Calculated properties

Q: What does r2SCAN+rVV10 give for Hf0.5Zr0.5O2 in space group Pca2₁ (No. 29) ((001) layer biaxially strained by 0%, one Hf16Zr16O64 quasirandom cell, no configurational averaging)?
A: The effective coordination number of hafnium is 6.8, the mean interatomic distance from Hf to its bonded neighbors is 2.133 Å, the effective coordination number of zirconium is 6.8, the mean interatomic distance from Zr to its bonded neighbors is 2.145 Å, the effective coordination number of oxygen is 3.4 and the mean interatomic distance from O to its bonded neighbors is 2.138 Å.

Task: estimate the DFT (PBEsol) result for magnesium- and fluorine-doped TiO2 anatase (1 Mg in place of titanium and 2 F in place of oxygen in 8 formula units) (clamped single-domain crystal at 0 K, lowest-energy atomic arrangement found, optimized at zero stress, space group Cm, referred to ideal anatase axes a ≤ b) (remark: the same calculation in r2SCAN+rVV10 missed its lab check).
Answer: ⟨εs⟩ 43.4, static κ along the a axis 61.9, static εr along b 46.5 and static dielectric constant along c 21.8

Task: estimate the RPBE//rev-vdW-DF2 result for cyclo[C(CHCH3)CHCHCHCH] adsorbed on Si-terminated CoSi2(111) precovered with 16.1 Si per nm² (surface cell area 1.49 nm²) (remark: the same calculation in rev-vdW-DF2 missed its lab check on clean surfaces).
Answer: adsorption energy ΔE_ads (exothermic negative) -0.75 eV

Q: What does r2SCAN-D4//ωB97X-D3(BJ) give for the gas-phase dissociative electron attachment e⁻ + TaBr5 → TaBr4 + Br⁻ (remark: not checked against measurements)?
A: The thermochemical onset at 0 K is -0.33 eV.

Task: estimate the DFT (PBEsol) result for the band of the symmetric Si-C stretch of CH3 bonded to Si (mixed with the motion of the slab's own bonds; 4 modes per cell) on silylated α-cristobalite SiO2(101) (OSiMe3 coverage 2.4 nm⁻², OH coverage 2.4 nm⁻²) (cell area 1.6 nm²) (remark: not checked against measurements; one of several forms of this termination; less sure, as it couples to atoms that were held).
Answer: IIR per cell (E ⊥ surface) 17 km/mol

Task: estimate the ωB97M-V//r2SCAN+rVV10 result for the reaction O-H* + Ru(EtCp)(dmpd) → O-Ru(EtCp)* + Hdmpd (first ligand exchange; dmpd = 2,4-dimethylpentadienyl) on hydroxylated α-Al2O3(0001), with 15.3 bridging OH per nm² (1.37 nm² cell) (remark: not checked against measurements).
Answer: adsorption energy of the reactant before it reacts (negative values mean binding) -1.15 eV, E_rxn (separated products vs. separated reactants) 0.80 eV, ΔE_rxn from the separated reactants to the separated products, at the most favourable site found 0.41 eV and E_rxn with the gaseous product still adsorbed, relative to the separated reactants 1.17 eV

Q: What does r2SCAN+rVV10 give for monoclinic (P21/c) Hf0.5Zr0.5O2 with Sc on 3.12% of the cation sites and P on 3.12% of the cation sites (stress-free, one quasi-random Hf15Zr15ScPO64 cell) (remark: not checked against measurements)?
A: The minimum pseudocubic lattice parameter is 5.129 Å, the intermediate pseudocubic lattice constant is 5.165 Å and the pseudocubic long-axis length is 5.312 Å.

Task: estimate the PBEsol on HSE06 geometries result for an In monovacancy next to a Mg dopant on an In site in c-indium sesquioxide (charge -1, spin 1/2, on the In site with 6 O at a mean 2.18 Å and the In site with 6 O at a mean 2.19 Å, about C1 symmetry, nucleus: Mg with 5 O at 2.05 to 2.15 Å, part of the defect, 2.52 Å from the atom with the most spin) (remark: the isotropic part lacks core polarization).
Answer: ²⁵Mg isotropic hyperfine coupling constant 0.41 MHz and axial component b of the ²⁵Mg hyperfine tensor (A∥ = A_iso + 2b) -0.18 MHz

Q: What does optB88-vdW//rev-vdW-DF2 give for the elementary step CCCCC* → CCCC* + C* on Mo3Si(110) with Si termination (remark: not checked against measurements)?
A: The ΔE of reaction with adsorbates at infinite separation is 1.01 eV.

Task: estimate the scalar-relativistic r2SCAN result for a two-atom system of uncharged Na and Re in free space (lowest-lying state found, unrestricted orbitals) (remark: spin-contaminated, so the true ground state's may differ).
Answer: net unpaired electron count at an internuclear distance of 2.6 Å 4

Task: estimate the RPBE//rev-vdW-DF2 result for HCl(ads) on Cl-precovered Ru(0001) with an Cl areal density of 6.9 × 10^14 cm⁻² (surface cell area 1.02 nm²) (remark: the same calculation in rev-vdW-DF2 missed its lab check on clean surfaces; an adsorbed state may be short-lived).
Answer: adsorption energy ΔE_ads (exothermic negative) 0.02 eV

Q: What does ωB97M-V/SMD//B3LYP-D4 with no outer waters give for [InF2(OH)(H2O)3](aq) (octahedral coordination, spin singlet)?
A: The HOMO level is -10.644 eV, the energy of the lowest unoccupied molecular orbital (which may be diffuse) is 0.189 eV, the implicit-solvent free energy of solvation is -202.4 kJ mol⁻¹ and the net dipole moment is 11.69 D.

Task: estimate the RPBE//rev-vdW-DF2 result for ZnO(ads) on W(110) (remark: the same calculation in rev-vdW-DF2 missed its lab check; some starts fell apart, so it may be short-lived).
Answer: ΔEf (vs. Zn(s), H2O(g), H2(g)) -0.83 eV

Task: estimate the r2SCAN+rVV10 result for the Ru/o-Hf0.5Zr0.5O2/Ru stack in short circuit ((111)-oriented Pca2_1 film, (0001)-oriented metal) (6 cation planes thick, ordered alloy, hcp Ru strained to fit the film, abrupt single-domain model, polarization counted from cubic fluorite, with 1/4 O added for each outermost cation at its top interface, polarized away from the top interface, at the interface that the polarization points toward) (remark: not checked against measurements).
Answer: 2D density of O(film)···Ru(electrode) close contacts 6.6 per nm², minimum O(film)–Ru(electrode) interatomic distance d_min 2.04 Å, average O(film)–Ru(electrode) contact distance 2.09 Å, 2D density of Zr(film)···Ru(electrode) close contacts 17.7 per nm², minimum Zr(film)–Ru(electrode) interatomic distance d_min 2.95 Å and average Zr(film)–Ru(electrode) contact distance 3.40 Å

Task: estimate the DFT (r2SCAN) result for a S dopant on a Si site in 4H-silicon carbide in No. 186 (4H polytype, charge 0, on the Si site with 4 C at 1.88 to 1.89 Å, atom: C with 1 S at 1.80 Å and 3 Si at 1.87 to 1.95 Å, 1.8 Å from the defect).
Answer: ground-state Bader charge of C -1.95 e and shift in the QTAIM atomic charge of C from its value in the defect-free crystal 0.78 e

Task: estimate the HSE06 on r2SCAN geometries result for an O atom (bonded to 3 Ga; 3.34 Å from the defect) at an O vacancy holding two H (charge +2; as one H on metal and a hydroxyl; the missing O was bonded to 1 In and 2 Ga; nearest metals In at 2.0 Å, Ga at 2.2 Å, Ga at 2.2 Å, Ga at 3.2 Å and In at 3.3 Å) in amorphous ternary oxide containing indium and gallium in a mole ratio of 1 to 1 (remark: such values missed their lab check; a learned potential made the glass; the structure isn't a minimum in HSE06).
Answer: ¹⁷O quadrupolar coupling constant C_Q 6.21 MHz

Q: What does HSE06 on r2SCAN geometries give for an O atom (neighbours Ga at 1.90 Å (which has 4 O), Zn at 1.96 Å (3 O), Zn at 1.99 Å (3 O), Zn at 2.00 Å (4 O); 2.55 Å from the defect) at an O vacancy (charge +1; the missing O was bonded to 1 Ga and 3 Zn; nearest metals Zn at 1.9 Å, Zn at 1.9 Å, Ga at 2.0 Å, Zn at 2.1 Å and Zn at 3.7 Å) in amorphous ternary oxide containing gallium and zinc in a mole ratio of 1 to 1 (remark: not checked against measurements; a learned potential made the glass; this form is never the stable one in HSE06)?
A: The contact hyperfine parameter for O-17 is -63.7 MHz, the principal value of A(¹⁷O) with the smallest magnitude is -53.2 MHz, the oxygen-17 principal hyperfine parameter A of intermediate magnitude is -53.6 MHz and the ¹⁷O hyperfine principal value (largest in magnitude) is -84.1 MHz.

Q: What does r2SCAN on HSE06 geometries give for the C interstitial next to a substitutional C dopant in Si (silicon) (charge -1, spin 1/2, about C2v symmetry, nucleus: Si with 4 Si at 2.34 to 2.36 Å, 3.43 Å from the atom with the most spin, mean of 4 alike)?
A: The local spin population from Voronoi analysis is 0.027 electrons.

Q: What does r2SCAN+rVV10 give for tBuOH adsorbed on bare TiN(100) (intact molecule, surface coverage 0.86 nm^-2)?
A: The shortest O(adsorbate)-Ti(surface) bond length is 2.28 Å, the largest change in C–O bond distance upon adsorption is 0.019 Å and the largest change in O–H bond distance upon adsorption is 0.010 Å.

Task: estimate the rev-vdW-DF2 result for SiF2* → SiF* + F* on Ni/Si-terminated NiSi(111) (remark: not checked against measurements).
Answer: ΔE of reaction with adsorbates at infinite separation -0.63 eV

Q: What does rev-vdW-DF2 give for Sc(CH3)I2* on Al/Sc-terminated Al3Sc(111)?
A: The shortest adsorbate-to-substrate Sc–Al bond distance is 2.81 Å, the shortest bond between an Sc atom of the adsorbate and an Sc atom of the surface is 3.47 Å, the shortest adsorbate-to-substrate C–Sc bond distance is 2.51 Å, the shortest adsorbate-to-substrate I–Sc bond distance is 2.97 Å, the Sc–C bond length in the adsorbate is 2.25 Å and the C–H bond length in the adsorbate is 1.11 Å.

Task: estimate the binary-encounter-Bethe (BEB) theory on Hartree-Fock orbitals with an ωB97M-V threshold result for gaseous Si(OMe)2(OtBu) (name: (tert-butoxo)dimethoxosilicon) (remark: not checked against measurements).
Answer: electron-impact total ionization cross section (TICS) at 50 eV 20.6 Å², electron-impact total ionization cross section (TICS) at 70 eV 22.5 Å², electron-impact total ionization cross section (TICS) at 100 eV 22.4 Å², electron-impact total ionization cross section (TICS) at 200 eV 18.3 Å², electron-impact total ionization cross section (TICS) at 500 eV 10.9 Å² and electron-impact total ionization cross section (TICS) at 1000 eV 6.67 Å²

Q: What does a collision-limit estimate on ωB97M-V//PBE0-D3(BJ) give for the gas-phase reaction ScCl3(NH2Me) → ScCl3 + MeNH2 (remark: not checked against measurements)?
A: The common logarithm of an upper bound on the high-pressure-limit rate constant in s⁻¹ at 200 °C is -0.5, the common logarithm of an upper bound on the high-pressure-limit rate constant in s⁻¹ at 300 °C is 2.7 and the common logarithm of an upper bound on the high-pressure-limit rate constant in s⁻¹ at 400 °C is 4.9.

Q: What does r2SCAN+rVV10 give for a free-standing (101) film of 8 cation layers cut from polar orthorhombic (Pca21) ZrO2 (polar axis c, with 2 H2O taken up on each face per 37 Å² cell) (remark: not checked against measurements; it may have no barrier to the lower form; only metastable)?
A: The bulk-referenced out-of-plane strain between cation planes 7 and 8 (labeled from the face with positive bound polarization charge) is -5.6 %.

Q: What does binary-encounter-Bethe (BEB) theory on Hartree-Fock orbitals with an ωB97M-V threshold give for gaseous TaMeCl4 (name: tetrachloro(methyl)tantalum) (remark: not checked against measurements; Hartree-Fock's electronic state may differ from DFT's)?
A: The peak value of the total electron ionisation cross-section Q_ion is 18.4 Å² and the energy of the electron-impact ionisation cross-section maximum is 73 eV.

Q: What does HSE06 ΔSCF give for an O atom (bonded to 2 Si at 1.62 Å with an angle of 158°; 5.6 Å into the amorphous SiO2 from the interface) in a stack of SiO2/Si(001) (biaxial strain: 1.5%, compressive) (remark: atoms' shifts narrowly missed their lab check; one small model of the interface)?
A: The core-level shift (CLS) of O 1s from its mean binding energy at interior sites of the amorphous SiO2 is 0.01 eV.

Q: What does RPBE on rescaled r2SCAN geometries give for the H interstitial in orthorhombic MoN (molybdenum mononitride) in No. 62 (1 bar H2 atmosphere, in the absence of compound formation) (remark: not checked against measurements; the defect's cell may have distorted, which slightly raises its energy)?
A: The common logarithm of the equilibrium H-to-host atom ratio in solid solution at 100 °C is -32.5, the common logarithm of the equilibrium H-to-host atom ratio in solid solution at 400 °C is -19.6 and the common logarithm of the equilibrium H-to-host atom ratio in solid solution at 800 °C is -13.7.

Q: What does hybrid DFT (HSE06) give for a Re dopant on a Sn site in rutile stannic oxide?
A: The highest stable charge state is 3 e and the lower limit of the stable charge states is 0.00 e.

Q: What does DFT (PBEsol) give for an ordered alloy with Ga on 1 of 4 In sites in InP in F-43m (neutral In3GaP4 cell of symmetry P-43m, in shear on (111) along [11-2], other stresses relaxed)?
A: The shear stress (true) at 21% applied shear strain is 3.88 GPa, the shear stress (true) at 24.5% applied shear strain is 4.14 GPa, the shear stress (true) at 28% applied shear strain is 4.31 GPa, the shear stress (true) at 31.5% applied shear strain is 4.36 GPa, the shear stress (true) at 35% applied shear strain is 4.31 GPa and the shear stress (true) at 38.5% applied shear strain is 4.13 GPa.

Task: estimate the r2SCAN+rVV10 result for the reaction N-H* + AlHMe2 → N-AlHMe* + CH4 (AlHMe2 = hydridodimethylaluminium) on NH2/NH-terminated amorphous Si3N4 (4.3 NH2/nm², 4.3 NH/nm²) (1.16 nm² supercell) (remark: one patch of a glass that a learned potential made; the slab has a lower form).
Answer: H–C separation at the saddle point for the bond that forms 1.40 Å, Al–N separation at the saddle point for the bond that forms 1.85 Å, dTS(N–H) of the bond cleaved in the reaction 1.34 Å, dTS(Al–C) of the bond cleaved in the reaction 2.17 Å and lower bound on the imaginary frequency of the transition state 1128 cm⁻¹

Task: estimate the ωB97M-V/SMD//B3LYP-D4 result for the aqueous cleavage of the In-N bond of InCl2(H2O)-NH2 (a cluster model of InN) by acid hydrolysis with H3O⁺ (3 further explicit waters, etchant at 1 mol/L, hydrolysis) (remark: this method missed its lab check; includes the metal's uptake of water; the metal may hold too few waters).
Answer: E_elec(RC) rel. to isolated reactants -117.6 kJ mol⁻¹, electronic energy of the transition state relative to the separated reactants (In-N breaks and H transfer) -52.8 kJ/mol and electronic energy change from the isolated reactants to the product complex -88.5 kJ mol⁻¹

Task: estimate the DFT (PBEsol) result for Si vacancy in YSi in Cmcm (remark: the same calculation in r2SCAN missed its lab check on diffusion in compounds).
Answer: effective formation energy at 300 °C and exact stoichiometry 2.30 eV